An I atom (bonded to Ti) of intact adsorbed TiI4 on bare α-Al2O3(0001) (coverage 0.73 per nm²) was studied in r²SCAN ΔSCF on r²SCAN+rVV10 geometries (remark: not checked against measurements; partly dissociated, with a bond stretched by over 18%; at best metastable, as a reacted form is lower; less sure, as electrons probably drifted into a level that the hole pulls down), where its core-level I 3d5/2 binding-energy shift (relative to I bonded to Ti in gaseous titanium tetraiodide) equals -2.13 eV and its final-state (screening) part of the I 3d5/2 shift (relative to I bonded to Ti in gaseous titanium tetraiodide) equals -1.13 eV. Within RPBE ΔSCF on r²SCAN+rVV10 geometries, an I atom (bonded to Hf, and to Ni and Si of the surface) of intact adsorbed HfI4 on bare NiSi(010), in the setting Pnma, whose b is the shortest axis (coverage 0.89 per nm²) (remark: not checked against measurements; the thin slab distorts; the surface is metastable, as it has a lower form; partly dissociated, with a bond stretched by over 18%; at best metastable, as a reacted form is lower) is found to have a BE(I 3d5/2) + Φ(adsorbate-free surface) − BE(I 3d5/2, I bonded to Hf in HfI$_4$ gas) of -2.35 eV. An I atom (bonded to Si, and to Al of the surface; one of 2 alike) of intact adsorbed SiH2I2 on clean Al(111) (adsorbed at a surface density of 0.91 × 10¹⁴ per cm²) was studied in r²SCAN ΔSCF on r²SCAN+rVV10 geometries (remark: not checked against measurements), where its BE(I 3d5/2) + Φ(adsorbate-free surface) − BE(I 3d5/2, I bonded to Si in SiH$_2$I$_2$ gas) equals -3.15 eV, its I 3d5/2 BE shift, initial-state part (adsorbate-free surface WF added, reference: I bonded to Si in gas-phase SiH$_2$I$_2$) equals -0.56 eV and its electronic relaxation part of the work-function-corrected iodine 3d5/2 XPS shift vs. I attached to Si in SiH$_2$I$_2$ vapour (Φ of the adsorbate-free surface added) equals -2.59 eV. Within HSE06 ΔSCF on r²SCAN+rVV10 geometries, an I atom (in I3Ti; bonded to Ti; one of 3 alike) of reacted TiI4 (split into ClI3Ti (with Cl from the slab, with no bond to the surface) and I (on Si)) on Cl-terminated Si(100)-(2×1) (one Cl per dimer atom) (adsorbed at a surface density of 0.85 × 10¹⁴ per cm²) (remark: not checked against measurements; other products may be lower; less sure, as electrons probably drifted into a level that the hole pulls down) is found to have a core-level I 3d5/2 binding-energy shift (relative to I bonded to Ti in gaseous titanium tetraiodide) of -0.70 eV.